{"formula": "CrHfCN", "sg": "P2₁/c", "xc": "MACE-MPA-0 (machine-learned potential)", "polycrystalline transverse sound velocity [km/s]": 3.538, "θD^el [K]": 539.0}
{"formula": "MgMoN₂", "sg": "P3m1", "case": "P3m1 ordered phase, 25% dissimilar pairs", "xc": "HSE06", "theoretical band gap [eV]": 0.00}
{"formula": "SrPd₂In", "sg": "R3̄m", "xc": "TASK", "remark": "doubtful", "average electron speed at the Fermi level [10⁵ m/s]": 7.614}
{"formula": "RbB3S5", "sg": "P1", "xc": "r²SCAN-L", "theoretical band gap [eV]": 2.71}
{"formula": "Au₄MnTe₄", "sg": "I4̄2m", "xc": "GGA-PBEsol", "C13 [GPa]": 57.09, "C33 [GPa]": 95.74, "C44 [GPa]": 1.72, "largest local spin magnetic moment μ_spin [Bohr magnetons]": 4.009, "Poisson's ratio (Hill)": 0.451}
{"formula": "Zr₃Rh₂Ga₄", "sg": "P6̄", "case": "external pressure of 16 GPa", "xc": "rVV10", "mean density of states in a window of roughly ±0.2 eV centred on EF [states/eV per atom]": 0.296}
{"formula": "La₂Rh₂PdSn₃", "sg": "Amm2", "xc": "GGA-PBEsol", "mean density of states in a window of roughly ±0.2 eV centred on EF [states/eV per atom]": 0.648}
{"formula": "MnBr₂Cl", "sg": "Ama2", "xc": "LDA+U", "mean density of states in a window of roughly ±0.2 eV centred on EF [states/eV per atom]": 0.795, "spin polarization P close to the Fermi level [%]": 98.75, "largest local spin magnetic moment μ_spin [Bohr magnetons]": 4.162}
{"formula": "HfRhIn₅", "sg": "P4/mmm", "xc": "LDA", "mean density of states in a window of roughly ±0.2 eV centred on EF [states/eV per atom]": 0.409}
{"formula": "Cs₃Tl₂GaO₆", "sg": "C2/m", "case": "+1.5% (010) biaxial strain, out-of-plane dimension fixed", "xc": "r²SCAN", "remark": "doubtful", "hole eff. mass (directional harmonic avg.) [m_e]": 2.268}
{"formula": "ordered Hg₀.₃₇₅Zn₀.₆₂₅S₀.₇₅Te₀.₂₅", "sg": "P3m1", "xc": "MACE-MPA-0 (machine-learned potential)", "cell volume per atom [A^3/atom]": 25.0}
{"formula": "Ti₂NbN₃", "sg": "Immm", "case": "-3% (010) biaxial strain", "xc": "PET-MAD-S 1.6 (machine-learned potential)", "total energy per atom referenced to zero strain [meV/atom]": 39.43, "mean in-plane normal stress in the tension-positive convention [GPa]": -22.89}
{"formula": "VNbO₅", "sg": "P4/nmm", "xc": "SevenNet-0+D3(BJ) (machine-learned potential)", "remark": "doubtful: it relaxed to a cell whose proportions differ from the given one's by over 8%", "cell volume per atom [A^3/atom]": 13.2}
{"formula": "Cu₃SO₄F", "sg": "P4̄3m", "xc": "SevenNet-l3i5 (machine-learned potential)", "ΔHf [eV per atom]": -0.78}
{"formula": "C11b Cr₂Al", "sg": "I4/mmm", "case": "+1% uniaxial deformation along [001]", "xc": "r²SCAN", "mean density of states in a window of roughly ±0.2 eV centred on EF [states/eV per atom]": 0.778, "average electron speed at the Fermi level [10⁵ m/s]": 3.051, "total energy per atom referenced to zero strain [meV/atom]": 0.920, "longitudinal stress in uniaxial tension (+) or compression (−) [GPa]": 2.401}
{"formula": "InAl₅PAs₅", "sg": "Pmm2", "xc": "GGA-PBEsol", "polycrystalline transverse sound velocity [km/s]": 3.120, "θD^el [K]": 362.1}
{"formula": "Sc₆Bi₂SbTe₃", "sg": "C2/m", "case": "-4.5% (001) biaxial strain, out-of-plane dimension fixed", "xc": "PET-MAD-S 1.6 (machine-learned potential)", "total energy per atom referenced to zero strain [meV/atom]": 48.80, "mean in-plane normal stress in the tension-positive convention [GPa]": -7.318}
{"formula": "Co₂CuAl₃", "sg": "P3m1", "xc": "PBEsol+DMFT", "maximum long-time d-shell magnetic moment in the paramagnetic phase [Bohr magnetons]": 1.174, "largest equal-time local magnetic moment of any d shell [Bohr magnetons]": 1.723, "mass enhancement m*/m": 2.711}
{"formula": "PF₃", "sg": "Ama2", "case": "+0.75% (100) biaxial strain", "xc": "HSE06+D3", "length of lattice vector a [angstrom]": 7.985, "lattice constant b [angstrom]": 8.197, "lattice parameter c [angstrom]": 4.506, "mass density [g cm⁻³]": 1.981, "average nearest-neighbor distance [angstrom]": 1.576, "smallest first-neighbour distance of phosphorus [angstrom]": 1.575}
{"formula": "Zr₈Co₂N", "sg": "C2/m", "case": "-2.4% uniaxial deformation along [010]", "xc": "PBEsol+DMFT", "maximum long-time d-shell magnetic moment in the paramagnetic phase [Bohr magnetons]": 0.116, "largest equal-time local magnetic moment of any d shell [Bohr magnetons]": 1.439, "mass enhancement m*/m": 1.058}
{"formula": "ZrPt₆Ag", "sg": "P4/mmm", "case": "-1.2% (001) biaxial strain", "xc": "SCAN", "mean density of states in a window of roughly ±0.2 eV centred on EF [states/eV per atom]": 0.798}
{"formula": "Ta₅Mn₄Co", "sg": "P4/mmm", "case": "external pressure of 16 GPa", "xc": "GGA-PBEsol", "cell volume per atom [A^3/atom]": 13.1}
{"formula": "ordered Si₀.₅Sn₀.₅", "sg": "P4̄m2", "xc": "GGA-PBEsol", "θD^el [K]": 303.8}
{"formula": "GeSb2Te4", "case": "sheet, +2% uniaxial strain along a shortest lattice vector", "xc": "GGA-PBEsol", "average nearest-neighbor distance [angstrom]": 2.941, "distance between the outermost atomic planes [angstrom]": 10.84, "smallest first-neighbour distance of germanium [angstrom]": 2.786, "longest Ge–X distance (X = first-shell neighbor) [angstrom]": 2.812, "lateral strain ε_lat (in-plane) [%]": -0.493}